Sr2Pd3BiSb4 in P-4m2 by r2SCAN+rVV10 -> L* value 74, CIE a* 0.00, CIE b* 1, CIELAB chroma 1
Y5RuAu4 in P4/mmm by r2SCAN meta-GGA -> L* value 74, CIE a* -2, CIE b* 14, CIELAB chroma 14
Sr2NiPd3As4 in P-4m2 by r2SCAN meta-GGA -> L* value 75, CIE a* 4, CIE b* 20, CIELAB chroma 20
Pd14SnTe in P4/mmm by r2SCAN meta-GGA -> L* value 82, CIE a* 1, CIE b* 2, CIELAB chroma 2
YIr2Ga5 in Immm by r2SCAN meta-GGA -> L* value 78, CIE a* -2, CIE b* 2, CIELAB chroma 3
Ba2Ag3In6 in P-62m by r2SCAN meta-GGA -> L* value 80, CIE a* 1, CIE b* -1, CIELAB chroma 1
Ti4GePN2 in P-6m2 by r2SCAN meta-GGA -> L* value 80, CIE a* 2, CIE b* 3, CIELAB chroma 3
CaPdGa in Pnma by r2SCAN meta-GGA -> L* value 81, CIE a* 4, CIE b* 7, CIELAB chroma 8
Au2MnAl in Fm-3m by r2SCAN meta-GGA -> L* value 78, CIE a* 5, CIE b* 3, CIELAB chroma 6
Ca2Ga2Sn in Cmmm by r2SCAN meta-GGA -> L* value 80, CIE a* 1, CIE b* 1, CIELAB chroma 1
Cu2GaS3 in Imm2 by r2SCAN meta-GGA -> L* value 41, CIE a* -3, CIE b* -11, CIELAB chroma 12
La2Pd3As in Fmmm by r2SCAN meta-GGA -> L* value 74, CIE a* 0.00, CIE b* 1, CIELAB chroma 1
Fe4CoGa in P4/mmm by r2SCAN meta-GGA -> L* value 79, CIE a* -1, CIE b* 3, CIELAB chroma 3
Mg2Rh9Zn in P4/mmm by r2SCAN meta-GGA -> L* value 89, CIE a* 2, CIE b* 2, CIELAB chroma 3
La3Pt2Cu2Ge4 in Immm by r2SCAN meta-GGA -> L* value 72, CIE a* -2, CIE b* 5, CIELAB chroma 6
SrMgIn2Al in I-4m2 by r2SCAN meta-GGA -> L* value 81, CIE a* 2, CIE b* 1, CIELAB chroma 2